Calculations on Pd$_{8}$ON$_{15}$ [P1, triclinic] (well-separated dopants) with r2SCAN meta-GGA yield a shortest O–O distance of 4.045 Å.

With r2SCAN meta-GGA, we obtain for Ga4Al4ON7 [Cm] (far pair) a shortest O–O distance of 5.137 Å.

Calculations on Sc$_{4}$InGaON$_{5}$ [P1, triclinic] (near configuration) with r2SCAN meta-GGA yield a shortest O–O distance of 3.100 Å.